formula	symmetry	system	functional	film's refractive index n at 633 nm	film's extinction coefficient k at 633 nm
CaTi2SnO6	R3, #146	gap: G0W0, wavelength: 633, pitch: 285, height: 316	r2SCAN with the gap of G0W0@r2SCAN, with independent particles	2.44	0.00